Crystal; Symmetry; Case; Method; Remark; Spin density integrated over the atom's Voronoi cell [electrons]
HfO2; Pca21; Ti on Hf's site next to interstitial H, charge -3, spin 1, about C1 symmetry, nucleus: Ti with 7 O at 2.18 to 2.41 Å, part of the defect and with the most spin; PBEsol on HSE06 geometries; the electron may be partly the host's own; 1.486